First-principles data

| formula | symmetry | theory | remark | result |
|---|---|---|---|---|
| Y4SbAsTe2 | P2/m | r2SCAN+rVV10 | - | reflectance at a wavelength of 450 nm 31 %; reflectance at a wavelength of 550 nm 27 %; reflectance at a wavelength of 633 nm 24 %; reflectance at a wavelength of 650 nm 23 % |
| BaSrZrNbO₆ | #216 | DFT (r2SCAN) | metallic, and in good metals electrons carry most of the heat | ratio of bulk to shear moduli (K/G) 1.90; longitudinal sound velocity 7.06 km/s; speed of sound (transverse waves) 3.92 km/s; vm 4.37 km/s; Debye temperature θD 540 K; minimum lattice contribution to the thermal conductivity 1.4 W/mK |
| Ru-Pt-Al compound Ru₅PtAl₆ | #71 | DFT (r2SCAN) | - | orbital-resolved DOS at EF for Ru 4d (eV⁻¹ per Ru atom) 1.24; orbital-resolved DOS at EF for Pt 5d (eV⁻¹ per Pt atom) 0.26; orbital-resolved DOS at EF for Al 3p (eV⁻¹ per Al atom) 0.14 |
| Nb-V-Co compound NbVCo | #38 | DFT (r2SCAN) | - | mean atoms-in-molecules (AIM) charge on Nb 0.66 e; mean atoms-in-molecules (AIM) charge on V 0.26 e; mean atoms-in-molecules (AIM) charge on Co -0.92 e |
| Mg-Zr-Au compound MgZrAu₄ | #65 | DFT (r2SCAN) | - | density of states at the Fermi level with spin-orbit coupling 0.33 per eV per atom |
| Sr-In compound Sr₂In | #62 | DFT (r2SCAN) | - | In-site Vzz 12.2 ×10²¹ V/m²; electric field gradient asymmetry η at the indium nucleus 0.48; magnitude of the In quadrupole coupling constant 227 MHz; highest-frequency In NQR line 37.2 MHz |
| TaNb14Ge | P4/mmm | DFT (r2SCAN) | - | density of electronic states at εF 1.20 per eV per atom |
| YSc₃O (yttrium scandium oxide) | #14 | DFT (r2SCAN) | - | elastic constant C44 38.9 GPa; elastic constant C55 52.4 GPa; elastic constant C66 43.2 GPa; elastic constant C15 -5.5 GPa; elastic constant C25 -12.8 GPa; elastic constant C35 9.5 GPa |
| NaPbP₃O₉ | #2 | DFT (r2SCAN) | - | nearest-neighbour bond length d(P–O) 1.48 Å; nearest-neighbour bond length d(Na–O) 2.27 Å; nearest-neighbour bond length d(Pb–O) 2.46 Å |
| La2IrGa2 | C2/m | DFT (r2SCAN) | - | Drude plasma frequency 2.97 eV; square root of the mean-square Fermi velocity 3.36 ×10⁵ m/s; ρ0λ product 20.3 ×10⁻¹⁶ Ω m²; smallest principal plasma frequency 2.05 eV; max. plasma freq. 4.05 eV; ρλ product along the best axis 11.8 ×10⁻¹⁶ Ω m² |
| Nb9Pt4Ge | I4/mcm | DFT (r2SCAN) | - | mean atoms-in-molecules (AIM) charge on Nb 0.77 e; mean atoms-in-molecules (AIM) charge on Pt -1.46 e; mean atoms-in-molecules (AIM) charge on Ge -1.15 e |
| Ir-Sn compound IrSn | #191 | DFT (r2SCAN) | - | Drude plasma frequency 5.67 eV; square root of the mean-square Fermi velocity 9.69 ×10⁵ m/s; ρ0λ product 15.3 ×10⁻¹⁶ Ω m²; smallest principal plasma frequency 2.58 eV; max. plasma freq. 9.11 eV; ρλ product along the best axis 6.21 ×10⁻¹⁶ Ω m² |
| La-Ir-Al compound LaIr₃Al₂ | #191 | DFT (r2SCAN) | - | La-site Vzz 8.19 ×10²¹ V/m²; electric field gradient asymmetry η at the lanthanum nucleus 0.00; magnitude of the La quadrupole coupling constant 40.8 MHz; highest-frequency La NQR line 8.74 MHz; Al-site Vzz -2.84 ×10²¹ V/m²; electric field gradient asymmetry η at the aluminum nucleus 0.00 |
| MnCu3Au3 | P63/m | DFT (r2SCAN) | - | orbital-resolved DOS at EF for Mn 3d (eV⁻¹ per Mn atom) 0.31; orbital-resolved DOS at EF for Cu 3d (eV⁻¹ per Cu atom) 0.084; orbital-resolved DOS at EF for Au 5d (eV⁻¹ per Au atom) 0.078 |
| Na₄CeAc₃S₈ (sodium cerium actinium sulfide) | #166 | r2SCAN+rVV10 | - | nearest-neighbour bond length d(Ce–S) 2.89 Å; nearest-neighbour bond length d(Ac–S) 2.97 Å; nearest-neighbour bond length d(Na–S) 2.98 Å |
| Ca₄In₃Ge (calcium indium germanide) | #123 | DFT (r2SCAN) | - | width of the hyperbolic frequency range 0.00 eV; ⟨ε2^inter⟩ (800–2500 nm) 23 |
| NaMnBr₃ (sodium manganese bromide) | #40 | r2SCAN+U+rVV10 | - | theoretical minimum vertical gap between the valence and conduction bands 4.20 eV |
| Ce₂Ir₄GeSi₃ | #115 | DFT (r2SCAN) | - | density of electronic states at εF 0.65 per eV per atom |
| LaRh₂GeP | #129 | DFT (r2SCAN) | - | width of the hyperbolic frequency range 0.00 eV; ⟨ε2^inter⟩ (800–2500 nm) 34 |
| Nb2OF8 | P2/c | r2SCAN+rVV10 | - | nearest-neighbour bond length d(Nb–O) 1.77 Å; nearest-neighbour bond length d(Nb–F) 1.83 Å |
| Ti4RhC2Se | P-6m2 | DFT (r2SCAN) | - | ε′(633 nm) 5.7; imaginary part of the dielectric function at 633 nm 17 |
| NiInGaO₄ (nickel indium gallium oxide) | #74 | r2SCAN+U | - | elastic constant C11 290 GPa; elastic constant C12 121 GPa; elastic constant C13 145 GPa; elastic constant C22 311 GPa; elastic constant C23 149 GPa; elastic constant C33 275 GPa |
| ScZrPTe | #160 | DFT (r2SCAN) | - | solar absorptance of an opaque sample 52 %; luminous transmittance T_lum for a 10 nm thin film 38 %; width of the hyperbolic frequency range 0.00 eV; ⟨ε2^inter⟩ (800–2500 nm) 30 |
| Ti-Rh-Au compound Ti₄RhAu | #123 | DFT (r2SCAN) | - | formation enthalpy -0.5 eV/atom |